Simulation summary

bixbyite In2O3 [Ia-3], N on O's site next to Zr on In's site, charge 0, on the In site with 6 O at 2.13 to 2.23 Å, atom: In with 1 N at 2.13 Å and 5 O at 2.16 to 2.26 Å, 2.1 Å from the defect
functional: r²SCAN
QTAIM atomic charge of In in the ground state: 1.87 e
Δq<sub>Bader</sub>(In) relative to the pristine bulk: -0.06 e

bare amorphous InGaZnO4, surface In atom (bonded to 4 O, and to Cl of the adsorbate; 1.1 Å below the adsorbate-free surface's top heavy atom) beside intact adsorbed GaCl3, coverage 0.86 per nm²
functional: r²SCAN on r²SCAN+rVV10 geometries
remark: one small patch, and a learned potential made the glass; partly dissociated, with a bond stretched by over 18%
Q<sub>Bader</sub> of In (ground state): 1.84 e
Bader charge on core-ionised In, counting the hole's positive charge: 2.27 e